{"compound": "N9ScTi8", "space_group": "I4/mmm", "system": "slab: large", "method": "RPBE", "H adsorption energy (RPBE) [eV]": 0.41}
{"compound": "Na2BeO2", "space_group": "Ibam", "method": "QSGW with the vertex", "Eg (QSGW with vertex corrections) [eV]": 8.29, "minimum direct band gap from QSGW with vertex corrections [eV]": 8.52}
{"compound": "TlGaTe2", "space_group": "I4/mcm", "system": "(321) surface", "method": "r²SCAN+rVV10", "surface energy [J/m2]": 0.37}
{"compound": "CaTaN2", "space_group": "R-3m", "system": "interstitial He", "method": "DFT (r2SCAN)", "binding energy (BE) of one additional He atom [eV]": -2.52, "partial atomic volume of a single added He atom [Å^3]": 4.7, "total magnetic moment of the cell with one extra He atom relative to the pristine cell [Bohr magnetons]": 0.00}
{"compound": "SiTe3O8", "space_group": "Ia-3", "method": "hybrid DFT (HSE06)", "theoretical lowest direct bandgap [eV]": 4.85, "density ρ [g/cm^3]": 5.67, "energy relative to competing phases [meV per atom]": 119}
{"compound": "B2MgO5Rb2", "space_group": "C2", "method": "hybrid DFT (HSE06)", "theoretical band-gap energy [eV]": 5.03}
{"compound": "Ag2GeS4Zn", "space_group": "Pc", "method": "DFT (r2SCAN)", "K0 [GPa]": 65}
{"compound": "F24K4RuSb3", "space_group": "Pmmm", "method": "DFT (r2SCAN)", "theoretical band-gap energy [eV]": 2.25}
{"compound": "(311) Ir2PtTi2Zn surface", "space_group": "Cmmm", "method": "DFT (r2SCAN)", "work function [eV]": 4.58}
{"compound": "BaNi7Sn12", "space_group": "Im-3", "method": "DFT (r2SCAN)", "shear modulus G [GPa]": 19, "Young's modulus [GPa]": 52}
{"compound": "(001) Ir5Ni10OsTe32 surface", "space_group": "C2", "method": "the study of adsorption in HSE06+D4 (starting from r²SCAN's structures)", "HSE06-D4 Ead of H [eV]": -0.51, "HSE06-D4 Ead of S [eV]": 0.11, "hydrogen adsorption energy minus sulfur adsorption energy using HSE06 with the D4 dispersion correction [eV]": -0.62}
{"compound": "Fe5GaGe2", "space_group": "I4/mmm", "method": "DFT (r2SCAN)", "maximum on-site magnetic moment [Bohr magnetons]": 2.80, "magnetization [T]": 1.52, "abs(P(EF)) [%]": 40, "E(lowest non-FM order) − E(FM) [meV per magnetic atom]": 64}
{"compound": "palladium disulfide", "space_group": "P21/c", "method": "r²SCAN+rVV10", "K0 [GPa]": 49}
{"compound": "InVTe2O8", "space_group": "P21/c", "method": "r²SCAN+rVV10", "K0 [GPa]": 51}
{"compound": "Be2AsBr", "space_group": "I-42d", "method": "r²SCAN+rVV10", "shear modulus G [GPa]": 32, "Young's modulus [GPa]": 80}
{"compound": "SrTi4Zn", "space_group": "P-3m1", "method": "r²SCAN+rVV10", "density ρ [g/cm^3]": 4.11, "energy relative to competing phases [meV per atom]": 64, "cohesion energy [eV per atom]": 3.91, "total DOS at the Fermi energy [per eV per atom]": 0.71}
{"compound": "Fe3Ge3Mn2", "space_group": "P63/mmc", "method": "DFT (r2SCAN)", "remark": "the magnetic order is undecided", "magnetic moment per atom [μ_B/atom]": 1.67}
{"compound": "O8Pa3Rb", "space_group": "R-3m", "method": "r²SCAN+rVV10", "magnetic moment per atom [μ_B/atom]": 0.00}
{"compound": "(11-20) I6PtSn surface", "space_group": "R-3", "method": "r²SCAN+rVV10", "ionization potential (IP) [eV]": 5.96}
{"compound": "(001) AsNaReTe7W5 surface", "space_group": "P1", "method": "DFT (r2SCAN)", "remark": "on the Na side of (001), C next to Re, H to As and Re", "dissociative chemisorption energy of CH4 with fragments on neighbouring sites at the r²SCAN level [eV]": 0.70}
{"compound": "BiCLa3", "space_group": "Cmmm", "method": "DFT (r2SCAN)", "K0 [GPa]": 53}
{"compound": "Fe2NiSi5Tb2", "space_group": "Ibam", "method": "DFT (r2SCAN)", "atomic volume [Å^3/atom]": 15.0}
{"compound": "NiIr4Ga3", "space_group": "I4/mmm", "method": "DFT (r2SCAN)", "atomic volume [Å^3/atom]": 13.5}
{"compound": "Sb6Ti5", "space_group": "P-31c", "method": "DFT (r2SCAN)", "shear modulus G [GPa]": 46, "Young's modulus [GPa]": 114}
{"compound": "CsCuS", "space_group": "Cmcm", "method": "hybrid DFT (HSE06)", "theoretical lowest direct bandgap [eV]": 2.94, "theoretical band gap including spin-orbit coupling [eV]": 2.70}
{"compound": "CuNdO3", "space_group": "R-3c", "method": "DFT (r2SCAN)", "atomic volume [Å^3/atom]": 11.2}
{"compound": "FeNiPt", "space_group": "Pnma", "method": "DFT (r2SCAN)", "atomic volume [Å^3/atom]": 12.8}
{"compound": "yttrium scandate", "space_group": "Pnma", "experiment": "YScO3 (phase not stated): band gap = 5.8 eV (film, co-sputtered on Ge)", "method": "G0W0 from r²SCAN", "fast impact-ionisation onset E_onset (electrons, G0W0) [eV]": 9.4, "G0W0 onset of fast hole-initiated impact ionisation [eV]": 15.9, "hot-electron lifetime 15 eV above the conduction band edge (G0W0) [fs]": 0.80, "theoretical G0W0 quasiparticle gap used in the ionisation rate calculation [eV]": 7.15}
{"compound": "Al2O5Te", "space_group": "P-1", "method": "DD-RSH-CAM with spin-orbit coupling", "theoretical band-gap energy [eV]": 5.41}
{"compound": "ScRu2Al", "space_group": "Fm-3m", "system": "(311) surface", "method": "DFT (r2SCAN)", "surface energy [J/m2]": 2.08}
{"compound": "BPd3", "space_group": "Cmcm", "method": "DFT (r2SCAN)", "magnetic moment per atom [μ_B/atom]": 0.00}
{"compound": "molybdenum dinitride", "space_group": "P63/mmc", "method": "r²SCAN+rVV10", "E_form [eV per atom]": -0.50}